DFT results

We ran HSE06-D3//r²SCAN+rVV10 on AlMe3 adsorbed on chlorinated α-Al2O3(0001), with 5.1 terminal Cl and 5.1 bridging OH per nm² (coverage 0.73 per nm², reacted: split into AlC2H6Cl (with Cl from the surface, on Cl) and CH3 (on Al), 1 Al-C bond opened) (remark: not checked against measurements; counts from the monomer, though the vapour can be largely dimers; other products may be lower) and found that its ΔE$_{ads}$, reactive, from the gas phase (exothermic < 0) is -1.00 eV. When SiH(NMe2)3 adsorbed on bare Co(0001) (coverage 1.19 per nm², reacted: split into SiC6H18N3 (on Co) and H (on Co), 1 Si-H bond opened) is calculated with vdW-DF2 (remark: the same calculation in r2SCAN+rVV10 missed its lab check; other products may be lower), the ΔE$_{ads}$, reactive, from the gas phase (exothermic < 0) is -0.70 eV. When CF2 adsorbed on hydroxylated rutile SnO2(110), with 4.7 terminal OH and 4.7 bridging OH per nm² (coverage 0.78 per nm², reacted: CHOF2 (with OH from the surface, on Sn)) is calculated with HSE06-D3//r²SCAN+rVV10 (remark: not checked against measurements; depends on the slab's thickness; other products may be lower), the ΔE$_{ads}$, reactive, from the gas phase (exothermic < 0) is -2.13 eV. We ran RPBE-D3//r²SCAN+rVV10 on InMe3 adsorbed on fluorinated rutile TiO2(110), with 5.2 terminal F and 5.2 bridging F per nm² (coverage 0.87 per nm², reacted: split into InCH3 (on F and O) and C2H6 (unbound), 2 In-C bonds opened and 1 C-C bond formed) (remark: not checked against measurements; depends on the slab's thickness; the surface is metastable, as it has a lower form; other products may be lower) and found that its ΔE$_{ads}$, reactive, from the gas phase (exothermic < 0) is -3.08 eV.